DFT results

Q: What does r²SCAN give for TbNiSn (Pnma)?
A: The ε′(633 nm) is 1.8 and the imaginary part of the dielectric function at 633 nm is 15.

Task: estimate the r²SCAN result for BaSc<sub>4</sub>Zn<sub>5</sub> (P4/mmm).
Answer: ε′(633 nm) -0.58 and imaginary part of the dielectric function at 633 nm 16

Q: What does r²SCAN give for MgHfZr<sub>6</sub> (P4/mmm)?
A: The ε′(633 nm) is -9.5 and the imaginary part of the dielectric function at 633 nm is 25.

Task: estimate the r²SCAN result for ZrPtGa<sub>2</sub> (Cmcm).
Answer: ε′(633 nm) 3.1 and imaginary part of the dielectric function at 633 nm 21

Q: What does r²SCAN give for V<sub>5</sub>WMo<sub>4</sub> (P4/mmm)?
A: The ε′(633 nm) is -0.60 and the imaginary part of the dielectric function at 633 nm is 27.

Q: What does r²SCAN give for Li<sub>2</sub>Sn (Cmcm)?
A: The ε′(633 nm) is 5.3 and the imaginary part of the dielectric function at 633 nm is 21.

Q: What does r²SCAN give for Sr<sub>2</sub>AgGa<sub>5</sub> (Cmcm)?
A: The ε′(633 nm) is -1.7 and the imaginary part of the dielectric function at 633 nm is 22.

Q: What does r²SCAN give for Pd<sub>5</sub>Pt<sub>2</sub>Cu<sub>5</sub> (C2/m)?
A: The ε′(633 nm) is -11 and the imaginary part of the dielectric function at 633 nm is 20.